Calculated properties

Formula, Symmetry, Method, Remark, Formation energy [eV atom⁻¹], lab value
Sb2GeTe4, C2/m, DFT (r2SCAN), doubtful: it includes the strain energy of another functional's geometry, -0.04, "Sb2GeTe4 (phase not stated): formation enthalpy = -92 kJ/mol, or -0.136 eV/atom"
WAlS3O, P-1, DFT (r2SCAN), -, -1.00, -
Cd3PbSe4, R3m, SevenNet-0 (machine-learned potential), -, -0.58, -
GaAl3B2P6, P3m1, PET-OMAD-S (machine-learned potential), -, -0.28, -
Mg4Ag3Ga, P4/mmm, DFT (r2SCAN), -, -0.19, -
BeMgSi2As4, I-42m, DFT (PBEsol), -, -0.18, -
Sc4Ga3N7, R3m, hybrid DFT (HSE06), -, -1.20, -
Ti4NbCo5, P4/mmm, r²SCAN+rVV10, -, -0.37, -
CaSn2S3, P-3m1, MS0, -, -0.97, -
Ac4N2SeO2, C2/m, DFT (PBEsol), -, -2.04, -
Ta2WNbC4, Cmmm, OFR2, doubtful: it includes the strain energy of another functional's geometry, -0.49, -
MgYInCu, F-43m, PET-OMat-S (machine-learned potential), -, -0.28, -
Ta2Ge, I4/mcm, hybrid DFT (HSE06), -, -0.40, -
AgPSe, Pnma, PET-MAD-S 1.6 (machine-learned potential), -, -0.09, -
HfTi3Si2C6, P3m1, OFR2, doubtful: it includes the strain energy of another functional's geometry, -0.24, -
ScZrSnN, P63mc, MACE-MPA-0 (machine-learned potential), -, -1.24, -